| crystal | case | theory | remark | ¹⁷O quadrupole coupling constant (C_Q) [MHz] |
|---|---|---|---|---|
| InGaZnO4 in the amorphous state | O atom (bonded to 2 In and 2 Ga; 2.44 Å from the defect) at an O vacancy (charge 0; the missing O was bonded to 1 In, 1 Ga and 1 Zn; nearest metals In at 1.8 Å, Zn at 1.9 Å, Ga at 2.3 Å, In at 2.9 Å and In at 3.5 Å) | HSE06 on r²SCAN geometries | such values missed their lab check; a learned potential made the glass | 3.61 |